{"compound": "V2N", "space_group": "P-31m", "system": "Sb diffusion by exchange with a vacancy, on the V sublattice, in a pair with one V vacancy", "method": "optB86b-vdW on r2SCAN geometries", "remark": "the same calculation in r2SCAN missed its lab check", "activation energy of diffusion at a fixed vacancy concentration [eV]": 1.98}
{"compound": "MoC", "space_group": "P-6m2", "system": "Ni diffusion by exchange with a vacancy, substitutional on the Mo site, paired with V_Mo", "method": "PBEsol on r2SCAN geometries", "remark": "the same calculation in r2SCAN missed its lab check", "activation energy of diffusion at a fixed vacancy concentration [eV]": 2.56}